Calculated properties

HSE06 run on rhombohedral Na₄HgPu₃S₈ (R3̄m, rhombohedral) finished: calculated single-spin-channel band gap = 2.00 eV
r2SCAN run on tetragonal Sc₅Fe₂Au (I4/mcm, tetragonal) finished: spontaneous magnetization = 0.12 T, spin polarisation P(E_F) = -13 %